HSE06 gives a cadmium dopant on a zinc site in Zr3IrRhAuZn3 (P3) (1 in 9) a density of states within about 0.4 eV of the Fermi energy of 0.490 states/eV per atom.

vdW-DF-cx predicts that Mg3IrGa3Ge2 (P31m) has a density of states within about 0.4 eV of the Fermi energy of 0.333 states/eV per atom.

PBEsol predicts that the neutral germanium vacancy (next to 5 Ge, 3 Nb and 2 Ta) in ordered Ta0.5Nb0.5Ge2 (C2/m) (48-atom cell) has a density of states within about 0.4 eV of the Fermi energy of 0.392 states/eV per atom.

HSE06 gives a neutral Cu vacancy in Sr3Rh2Cu (R-3c) (24-atom cell) a density of states within about 0.4 eV of the Fermi energy of 0.396 states/eV per atom.

MS1 predicts that the neutral potassium vacancy (site 2 of 2) in K3TiNb2O9 (P-3m1) (30-atom cell) has a density of states within about 0.4 eV of the Fermi energy of 0.452 states/eV per atom.

HSE06 gives an indium dopant on a magnesium site in Mg2YPt9 (P4/mmm) (1 in 4) a density of states within about 0.4 eV of the Fermi energy of 0.588 states/eV per atom.

r2SCAN+rVV10+SOC gives the neutral magnesium vacancy in MgHfAl2 (P4/mmm) (32-atom cell) a density of states within about 0.4 eV of the Fermi energy of 0.305 states/eV per atom.

r2SCAN predicts that CrRh6Ga (P4/mmm) has a density of states within about 0.4 eV of the Fermi energy of 0.915 states/eV per atom, an electron spin polarization in an energy window around E_F of 17.52 % and a maximum local spin moment of 2.331 μB.

r2SCAN predicts that neutral iron on the hafnium site in MgHfFe4 (F-43m) (24-atom cell) has a density of states within about 0.4 eV of the Fermi energy of 0.785 states/eV per atom, an electron spin polarization in an energy window around E_F of -53.43 %, a total spin magnetic moment of the cell of 38.59 μB and a maximum local spin moment of 3.106 μB.

WC predicts that RhSn4 (I41/acd) (remark: doubtful) has a density of states within about 0.4 eV of the Fermi energy of 0.387 states/eV per atom.

r2SCAN gives a neutral C vacancy in Ti2CF2 (P-3m1) (35-atom cell) a density of states within about 0.4 eV of the Fermi energy of 0.434 states/eV per atom.

PBEsol predicts that Al4Hf2ZrC6 (R3m) has a density of states within about 0.4 eV of the Fermi energy of 0.138 states/eV per atom.